clean TiN(100), reaction Zr(NMe2)4 → Zr(NMe2)3* + NMe2* (dissociative adsorption), 1.16 nm² cell by r²SCAN+rVV10 (remark: crowded by its periodic images; its electronic state is in doubt) -> zero-point correction to Ea from the adsorbed state -0.03 eV, ΔZPE of the transition state relative to the separated reactants 0.01 eV
β-Si3N4(0001) with 6.0 NH2 and 6.0 NH per nm², etch step (*N)SiF3 + SF4(g) → *N(SF3) + SiF4(g) (SF4 breaking the last Si-N back bond; once the site has reacted with 2 HF; the site also has a dative bond), 1.50 nm² cell by r²SCAN+rVV10 (remark: not checked against measurements; other bonds change too; the reference surface relaxed to a lower form) -> ΔE (separated reactants → separated products) 0.48 eV, reaction energy ΔEr (free reactants to adsorbed products, desorption excluded) 0.13 eV
one carbon atom on suspended defect-free monolayer 1H-WSe₂, at its deepest site by r²SCAN+rVV10 (remark: a lower state that displaces an atom of the sheet isn't counted) -> vertical distance from the central plane of the sheet 0.00 Å, C Bader charge -0.82 e, d_min(guest C–sheet W) 2.07 Å, maximum displacement of the membrane atoms 0.17 Å
amorphous In-Ga-Zn oxide (In:Ga:Zn = 1:4:1), Ga atom (bonded to 5 O; to 6 O without the defect; 2.48 Å from the defect) at an O vacancy (charge 0; the missing O was bonded to 3 Ga; nearest metals Ga at 1.5 Å, Ga at 1.7 Å, Ga at 2.5 Å, Ga at 3.3 Å and Ga at 3.5 Å) by r²SCAN (remark: such values missed their lab check; a learned potential made the glass) -> C_Q(⁷¹Ga) 19.5 MHz, quadrupolar asymmetry parameter ηQ 0.18